- Al₂CuTi [P4/mmm], (110)-oriented surface, film thickness 8.1 Å: PBEsol avg. NN distance r_NN 2.584 Å, vertical distance between the film's topmost and bottommost nuclei 6.111 Å, shortest interatomic distance 2.516 Å
- ordered AlP₀.₂₅As₀.₅Sb₀.₂₅ [P3m1], (112̄0)-oriented surface, film thickness 8.2 Å: vdW-DF-cx (remark: doubtful: it includes the strain energy of another functional's geometry) surface energy 0.76 J m-2
- ordered Mo₀.₅W₀.₅N [P6̄m2], tin-on-molybdenum substitution (site 1 of 2), 11.1% Sn-doped: r²SCAN density of states within about 0.4 eV of the Fermi energy 0.395 states/eV per atom
- VTeSe [P3m1], atomically thin sheet, 3L: LDA net spin moment 0.14 μ_B/atom
- In₃PAsSb [Imm2], (100)-oriented surface, film thickness 8.9 Å: PBEsol ionization potential (IP) 4.72 eV
- ordered In₀.₅Al₀.₅As₀.₅Sb₀.₅ [P3m1], (112̄0)-oriented surface, film thickness 13.0 Å: LDA ionization potential (IP) 4.97 eV
- InGa3Te4 [P3m1], S substituting for Te (site 2 of 4), 1 in 16: HSE06@PBE calculated widest gap in the density of states around E_F 0.662 eV, calculated energy separation between the highest filled and lowest empty states 0.662 eV
- ZnSiPAs [R3m], neutral zinc monovacancy, 28-atom cell, μ_i = μ_i(pure element): revPBE+D3(BJ) (remark: doubtful: it includes the strain energy of another functional's geometry) ΔE_f 2.08 eV
- M'-yttrium tantalate [P2/c], (010)-oriented surface, film thickness 5.4 Å: PBE E_vac − E_CBM 2.85 eV
- ordered W₀.₅Mo₀.₅Si₂ [C2/m], (100)-oriented surface, film thickness 7.8 Å: PBE (remark: doubtful: it includes the strain energy of another functional's geometry) surface energy 2.38 J m-2
- ordered Ga₁.₅Al₀.₅O₃ [R3]: LDA ΔH_f -2.50 eV per atom
- ordered In₀.₄Ga₀.₂Al₀.₄P [Cm], (010)-oriented surface, film thickness 7.9 Å: WC E_vac − E_CBM 4.09 eV